With DFT (PBEsol), we obtain for stannite copper cadmium tin selenide ((100) biaxial strain, ε∥ = -3.6%, ε⊥ = 0) (remark: without LO-TO splitting) a highest optical phonon frequency at Γ of 250 cm^-1. Calculations on Cd3Se3TeZn (Cm) (under uniaxial strain of +1.5% in the [100] direction, other dimensions fixed) with hybrid DFT (HSE06) (remark: without LO-TO splitting) yield a highest optical phonon frequency at Γ of 184 cm^-1. Calculations on AgAu2Zn (Pm) with PET-OMAD-S (machine-learned potential) (remark: without LO-TO splitting) yield a highest optical phonon frequency at Γ of 195 cm^-1. With DFT (LDA), we obtain for Ga2S2Te (Cc) (remark: without LO-TO splitting) a highest optical phonon frequency at Γ of 387 cm^-1. With DFT (PBEsol), we obtain for CoFeTa4 (I422) (applied [110]–[001] shear of +1.5%) (remark: without LO-TO splitting) a highest optical phonon frequency at Γ of 314 cm^-1. Calculations on C3Si3Sn2 (Pm) (-0.5% isotropic strain within the (100) plane) with DFT (r2SCAN) (remark: without LO-TO splitting) yield a highest optical phonon frequency at Γ of 989 cm^-1. Calculations on InGa2Al3As4Sb2 (Cm) (+3% uniaxial strain along [100], other dimensions held) with DFT (PBEsol) (remark: without LO-TO splitting) yield a highest optical phonon frequency at Γ of 337 cm^-1. With DFT (PBEsol), we obtain for Cu2Ga2LaZr (P-6m2) (remark: without LO-TO splitting) a highest optical phonon frequency at Γ of 227 cm^-1.